[r²SCAN on HSE06 geometries] m-HfO2, Lu_Hf-Sc_Hf associate, charge -1, spin 1/2, about C1 symmetry, nucleus: Sc with 7 O at 2.06 to 2.25 Å, part of the defect, 2.1 Å from the atom with the most spin (remark: transition-metal guests' couplings missed their lab check; this charge is never the stable one): isotropic ⁴⁵Sc hyperfine coupling constant A_iso = -17.2 MHz, ⁴⁵Sc dipolar hyperfine coupling constant T (A∥ = a_iso + 2T) = 0.44 MHz